DFT results

DFT (r2SCAN) gives Br trapped at a vacancy of Ta in TaC (Fm-3m) (Br next to 5 Ta and 9 C, host C displaced off the lattice sites) a Bader charge of Br of -0.68 e and a Bader volume of Br of 17.4 Å³.

r2SCAN on r2SCAN+rVV10 geometries gives a Br atom (bonded to Si) of intact adsorbed SiBr4 on bare Rh(111) (coverage 1.01 per nm²) (remark: at best metastable, as a reacted form is lower) a Bader charge of Br (ground state) of -0.64 e.